Calculated properties

Compound; Space group; Functional; Result
LaAu3Ga4; P4/mmm; DFT (r2SCAN); energy of formation -0.54 eV per atom
Cu₂VNbSi₄; P4mm; DFT (r2SCAN); "mean Bader basin volume (Nb) 13.8 Å³; mean Bader basin volume (V) 10.1 Å³; mean Bader basin volume (Cu) 11.6 Å³; mean Bader basin volume (Si) 14.7 Å³"
VCo5Ni6; Immm; DFT (r2SCAN); net moment 0.96 μB per atom
Cu₄PdYb; F4̄3m; DFT (r2SCAN); "mean Bader basin volume (Yb) 13.9 Å³; mean Bader basin volume (Pd) 19.2 Å³; mean Bader basin volume (Cu) 13.0 Å³"
Ti₄BCl₆; P4̄2₁m; r²SCAN+U shifted to the HSE06 gap; "refractive index at long wavelengths 2.86; electronic permittivity 8.16; refractive index at 589 nm 2.41; birefringence at long wavelengths 0.343; birefringence at 589 nm 0.464; onset of direct absorption at 1 per μm 0.74 eV"
TaNi2B2; Cmc21; DFT (r2SCAN); "nearest neighbours (B–B) 1.79 Å; nearest neighbours (Ni–B) 2.02 Å; nearest neighbours (Ta–B) 2.47 Å"
Y2RhZn2; C2/c; DFT (r2SCAN); states at the Fermi level 0.76 per eV per atom
Hf₄YS₈; R3̄m; DFT (r2SCAN); "absorption of a small sphere in water (400 to 700 nm) 6.9 μm²/μm³; absorption of a small sphere in water (700 to 1350 nm) 20 μm²/μm³"
KC₄O₃SF₉; P1̄; r²SCAN+rVV10; "quadrupole coupling size (S) 4.36 MHz; highest NQR line (S) 2.18 MHz"
CaFeO3; P-1; r²SCAN+U; energy of formation -2.09 eV per atom
In₂SbTe; P4/mmm; r²SCAN+rVV10; mean interband ε2 from 800 to 2500 nm 11
Pu₃ScK₄O₈; R3̄m; r²SCAN shifted to the HSE06 gap; "calculated onset above band gap 0.01 eV; onset of direct absorption at 10 per μm 2.09 eV; direct absorption at 589 nm 11 per μm; efficiency of an ideal solar cell 0.5 μm thick by direct absorption 24.7 %"